* InAlP2 in #115, copper substitutional on aluminum: HSE06 (remark: this method missed its lab check) highest stable defect charge state 0.00 e, lowest stable defect charge state -2 e